Simulation summary

compound; symmetry; functional; result
LaTiGe; P4/nmm, tetragonal; r²SCAN; "nearest-neighbour Ti–Ge distance 2.72 angstrom; nearest-neighbour La–Ge distance 3.15 angstrom"
Ti2Pd3; Cmcm, orthorhombic; r²SCAN; nearest-neighbour Ti–Pd distance 2.61 angstrom
Sc4ON3; Pm-3m; r²SCAN; "nearest-neighbour Sc–N distance 2.24 angstrom; nearest-neighbour Sc–O distance 2.24 angstrom"
Rb2HfBr2Cl4; I4/mmm, tetragonal; r²SCAN+rVV10; "nearest-neighbour Hf–Cl distance 2.44 angstrom; nearest-neighbour Hf–Br distance 2.61 angstrom; nearest-neighbour Rb–Br distance 3.60 angstrom"